According to HSE06, a (110) thin film of InTa3 (t ≈ 7 Å, outermost In atoms replaced with Pb) has a work function Φ of 4.58 eV. At the HSE06 level, substitutional Fe on the Al site in monoclinic aluminum niobate (C2/m) (Fe doping level: 25%) shows a calculated largest E_g near the Fermi energy of 3.842 eV, a calculated E_gap (HOMO-LUMO) of 3.842 eV, a total spin magnetic moment of the cell of 5 μB and a highest spin moment of any atom of 4.125 μB. According to vdW-DF2, an isolated sheet of MnS2 (manganese disulfide) (R-3m) (layer number N = 1) has a magnetic moment of 0.98 Bohr magnetons per atom. At the PBEsol level, Zn3Hg2Mg2S7 (Cm) shows an effective mass of electrons of 0.16 mₑ. At the HSE06 level, substitutional Al on the Co site in CoHfSi (Pnma) (on 1 of 8 sublattice sites) shows a DOS within ~0.4 eV of E_F of 0.361 states/eV per atom. According to r2SCAN, the (10-10) surface plane of MgBa2F6 (P-3m1) (5.0 Å slab) has an E_surf of 0.76 J/m2. According to r2SCAN+D3(BJ), the (010) surface of Ba2AlSiP (P21/m) (17.3 Å film) has a calculated VBM–CBM gap of 0.35 eV. According to PBEsol, substitutional vanadium on the Cr site in A15 RhCr3 (on 1 of 24 sublattice sites) (remark: doubtful) has a total spin magnetic moment of the cell of 0.469 μB and a highest spin moment of any atom of 0.390 μB. At the PBEsol level, Y2LaMg2 (Cmcm) shows a bulk modulus K of 40 GPa. At the HSE06 level, the (11-20) surface plane of Ga4ZnAs4S (R3m) (4.0 Å slab) shows a calculated VBM–CBM gap of 2.37 eV. At the HSE06 level, substitutional Nb on the Hf site in ZnCuRhHf (F-43m) (on 1 of 8 sublattice sites) shows a DOS within ~0.4 eV of E_F of 0.533 states/eV per atom. According to r2SCAN, Hf2MnIn2S6 (C2/m) has a highest spin moment of any atom of 4.385 μB.